Crystal  Space group  System  Functional  Remark  Calculated E_gap [eV]  expt.
zirconium silicide Zr2Si  P4/nmm  -  HSE  -  0.00  Zr2Si (tetragonal, I4/mcm): band gap = 0 eV (metallic, no gap)
La4Al2O  I4/mmm  +3.6% shear strain between [110] and [001]  HSE  -  0.00  -
1:2 ordered perovskite Ba3NiNb2O9  -  -0.75% uniaxial strain along [11-20]  GGA-PBEsol  -  1.35  -
In5N3P2  R3m  -  vdW-DF  -  0.00  -
C5H5Br2N  Pca21  at 4.5 GPa  HSE06+D3(BJ)  -  3.13  -
strontium bismuth sulfide SrBi2S4  R-3m  R-3m order with 40% unlike pairs  LDA  -  0.97  -
HfZrN2  C2/m  -0.5% biaxial strain in the (001) plane  r²SCAN  -  0.00  -
Au-Ga-Pb compound Au2GaPb2  Cmc21  -  v2-sregTM  -  0.00  -
Li2Si3O7  Pbcm  +0.8% uniaxial strain along [100]  r2SCAN+rVV10  -  5.91  -
Cs2Sn2O5  C2/m  -  LDA  -  1.34  -
Cd4ZnHgSe6  P1  -  mTASK  -  1.73  -
Hg6S5Se  P31m  -  B3PW91  doubtful: the run may have ended in a false, metastable or unconverged electronic or spin state  0.33  -